| compound | case | method | remark | decadic logarithm of the uptake rate ratio r(W(110))/r(SiO2) at 150 °C |
|---|---|---|---|---|
| bare W(110) versus amorphous SiO2 with 4.1 OH per nm² | initial uptake of HfI4 after the inhibitor butanal (100 Pa; a layer with a one-molecule gap in each cell wherever it stays), precursor at 10 Pa | transition-state theory on r²SCAN+rVV10 (no better than guessing on published processes) | this method missed its lab check on sticking probabilities; first steps on ideal surfaces, not a film's selectivity; one patch of a glass that a learned potential made; the reference surface relaxed to a lower form; the slab has a lower form; this approach missed its lab check on selectivity; uptake on W(110) may be too low | 0.0 |